Crystal  Space group  Case  Theory  Remark  Result
GaAl3As3Sb  Ima2  -  PBE  -  me* 0.14 m_0
CoPdNi2  R3m  -  LDA  -  magnetization M 0.8 Bohr magnetons per atom
NiPbC  F-43m  -  PBEsol  -  ΔHf 1.5 eV atom⁻¹
Na3CuO3  P42/mnm  -0.75% biaxial strain in the (110) plane  B3LYP  -  computed band-gap energy 3.1 eV
ScRuGe  P-62m  -3.6% isotropic strain within the (0001) plane  LDA  -  strain energy 33.27 meV per atom; avg. in-plane stress (+ = tension) -9.744 GPa
VNBr  P-3m1  -  PBE+D3(BJ)  -  ΔHf -0.3 eV atom⁻¹
ordered Pt2Ge0.5Si0.5  P-6m2  -  PET-OMat-S (machine-learned potential)  -  ΔHf -0.3 eV atom⁻¹
tellurium (Te)  P3_221  -  r2SCAN+D3(BJ)  -  average volume per atom 37 Å³/atom
Sc2AgSn  F-43m  lattice fixed to that of Li2AgSn  LDA  -  mean density of states in a window of roughly ±0.2 eV centred on EF 1.905 states/eV per atom; average electron speed at the Fermi level 1.510 10⁵ m/s
Ge3HfO8  Immm  -0.75% uniaxial strain along [010]  GLLB-SC  -  me* 0.32 m_0
Ta2W2Se7Te  P1  -  r2SCAN+D3(BJ)  doubtful: the cells may differ in a second way, such as a distortion that only some of them made, so their differences needn't come from the stated change  a 3.404 Å; unit-cell parameter b 5.905 Å; c-axis lattice parameter 13.54 Å; average nearest-neighbour interatomic distance 2.568 Å; min. Se–1NN distance 2.544 Å; maximum distance from Se to its first-shell neighbors 2.598 Å
KBiAlTaO6  P4mm  -  PBE  doubtful  me* 0.43 m_0